formula, theory, remark, result, measured
Pt2Si(112) contact to ZnO(11-20), r²SCAN+rVV10 with HSE06 band edges, this method failed a lab check: a barrier's change between two metals on one substrate, n-type Schottky barrier 0.348 eV; p-type Schottky barrier 2.17 eV, -
YZn(110) contact to hexagonal GaN(11-20), r²SCAN+rVV10 with HSE06 band edges, this method failed a lab check: a barrier's change between two metals on one substrate, n-type Schottky barrier 1.14 eV; p-type Schottky barrier 2.06 eV, -
InGaAs2(110) covered by Ti5Si3, r²SCAN with HSE06 band edges, this method failed a lab check: a barrier's change between two contacts on one III–V crystal; this method failed a lab check: a barrier's change between two nitrides or other such compounds on Si or Ge, n-type Schottky barrier -0.375 eV; p-type Schottky barrier 0.894 eV, -
Sn(100) contact to AlN(10-10), r²SCAN+rVV10 with HSE06 band edges, this method failed a lab check: a barrier's change between two metals on one substrate, n-type Schottky barrier 2.47 eV; p-type Schottky barrier 3.17 eV, -
Ti(10-10) contact to BaNiO3(10-10), r²SCAN+rVV10 with HSE06 band edges, this method failed a lab check: a barrier's change between two metals on one substrate, n-type Schottky barrier 0.331 eV; p-type Schottky barrier 2.87 eV, -
hexagonal Co(0001) contact to PbI2(0001) [4H polytype], r²SCAN+rVV10 with HSE06 band edges, this method failed a lab check: a barrier's change between two metals on one substrate, n-type Schottky barrier -0.350 eV; p-type Schottky barrier 2.55 eV, -
LiTaO3(11−20) (lithium niobate type) with a V(110) overlayer, r²SCAN+rVV10 with HSE06 band edges, -, n-type Schottky barrier 1.02 eV, -
Au(110) contact to BaGeF6(11-20), r²SCAN+rVV10 with HSE06 band edges, this method failed a lab check: a barrier's change between two metals on one substrate, n-type Schottky barrier 2.67 eV; p-type Schottky barrier 5.89 eV, -
W(110) on ZrSiO4(101) (zircon structure), r²SCAN+rVV10 with HSE06 band edges, -, n-type Schottky barrier 2.22 eV, -
"Co2Si(100) contact to cubic C(110), coincidence cell 2", r²SCAN+rVV10 with HSE06 band edges, this method failed a lab check: a barrier's change between two metals on one substrate, n-type Schottky barrier 4.17 eV; p-type Schottky barrier 1.14 eV, -
Si(001) covered by HfGe2, r²SCAN with HSE06 band edges, -, n-type Schottky barrier 0.398 eV; p-type Schottky barrier 0.721 eV, -
Lu(0001) contact to MgO(100), r²SCAN+rVV10 with HSE06 band edges, this method failed a lab check: a barrier's change between two metals on one substrate, n-type Schottky barrier 1.70 eV; p-type Schottky barrier 5.00 eV, -
ZrRh3(110) contact to ZnV2O6(001), r²SCAN+rVV10 with HSE06 band edges, this method failed a lab check: a barrier's change between two metals on one substrate, n-type Schottky barrier 0.555 eV; p-type Schottky barrier 3.03 eV, -
I4/mmm NbPd3(112) on P42/mnm SnO2(101), r²SCAN+rVV10 with HSE06 band edges, this method failed a lab check: a barrier's change between two metals on one substrate, n-type Schottky barrier 0.137 eV; p-type Schottky barrier 2.72 eV, -
HfO2(110) (polar orthorhombic hafnia structure) with a Hf(0001) overlayer, r²SCAN+rVV10 with HSE06 band edges, -, n-type Schottky barrier 1.44 eV, "Hf on HfO2: Schottky barrier for electrons = 2.15 eV (passive film grown on the metal, in electrolyte, internal photoemission)"
PrH2(111) contact to Lu2SiO5(10-1), r²SCAN+rVV10 with HSE06 band edges, this method failed a lab check: a barrier's change between two metals on one substrate; 4f levels left out, n-type Schottky barrier 1.17 eV; p-type Schottky barrier 5.35 eV, -